Computed values

Task: estimate the r2SCAN result for orthorhombic IrPtZn6 (space group Fmmm).
Answer: formation energy from the elements -0.3 eV per atom